{"formula": "LaS6Y3", "sg": "P21/m", "xc": "DFT (r2SCAN)", "calculated smallest direct gap [eV]": 1.422}